{"compound": "LiCa4In3", "space_group": "R-3m", "method": "r2SCAN", "calculated energy band gap [eV]": 0.00}